First-principles data

When the (100) surface of CaRuNiSi2 (I-4m2) (7.9 Å film) is calculated with BLYP, the density of states within about 0.2 eV of the Fermi level is 0.493 states/eV per atom.